When intermetallic LaHg$_{2}$Zn [Fm$\bar{3}$m] is calculated with PBEsol, the longitudinal acoustic velocity (polycrystalline average) is 2.728 km s⁻¹, the polycrystalline transverse sound velocity is 0.906 km s⁻¹ and the θ$_{D}$ from elastic constants is 107.7 K.